Calculations on MgCoSnO4 (space group Imma, orthorhombic) with r2SCAN+U yield a hole effective mass along a of 1.2 m_e and a mh* along b of 2.5 m_e.